| Formula | Space group | Case | Theory | Remark | Result | experiment |
|---|---|---|---|---|---|---|
| ordered SnS1.25Te0.75 | P3m1, no. 156 | Sb_S (site 4 of 5), 1 in every 15 substituted | LDA | - | electronic density of states near the Fermi level (within about 0.4 eV) 0.384 states/eV per atom | - |
| Au12 Ba1 | C2/m, no. 12 | neutral V_Au (site 2 of 6), periodic cell with 26 atoms | r2SCAN | - | electronic density of states near the Fermi level (within about 0.4 eV) 0.253 states/eV per atom | - |
| Ruddlesden-Popper Sr3Fe2O6 | I4/mmm, no. 139 | (101) slab, 11.2-Å-thick slab | AM05 | not the ground state | vacuum work function 3.15 eV | - |
| hcp gold | P63/mmc, no. 194 | (11-20) slab, 8.5-Å-thick slab | EAM (force field) | - | γ_surf 1.50 J m-2 | Au (Fm-3m): mean surface energy 1.39 J/m² (at the melting point) |